DFT results

compound & space group & theory & solar absorptance at zero transmittance [%] & light transmittance τ$_v$ of a 10 nm layer [%] & spectral width of the indefinite-permittivity range [eV] & absorptive part ε$_2$ of the interband dielectric function averaged from 800 to 2500 nm \\
\hline
Cu2 Hf1 Li2 Te4 & C2/m, No. 12 & r2SCAN+rVV10 & 66 & 42 & 0.08 & 3.1 \\